First-principles data

orthorhombic PdSeS [Pca2_1], (100)-oriented surface, 11.5 Å thick
functional: r²SCAN
electron work function: 4.70 eV

B2 RuTi, (110)-oriented surface, 6.5 Å thick
functional: r²SCAN
electron work function: 4.63 eV

bcc Au, (110)-oriented surface, 7.0 Å thick
functional: PW91
electron work function: 5.14 eV
experiment: Au (Fm-3m): work function 5.16 eV (single crystal, (110) face, recommended from several methods)

tetragonal Ru2LaP2 [I4/mmm], (101)-oriented surface, 3.8 Å thick
functional: PBEsol
electron work function: 4.46 eV

IrCu3Al5 [Imm2], (010) surface, 6.5 Å film
functional: PBE
electron work function: 4.39 eV

orthorhombic Mo2C [Pbcn], (001)-oriented surface, 7.8 Å thick
functional: PBE
electron work function: 3.23 eV
experiment: Mo2C (phase not stated): work function 4.74 eV

orthorhombic MoTi2Si6 [C222], (001)-oriented surface, 6.5 Å thick
functional: PBEsol
electron work function: 3.71 eV

α-ThSi2, (110)-oriented surface, 7.2 Å thick
functional: r2SCAN+SOC
electron work function: 3.75 eV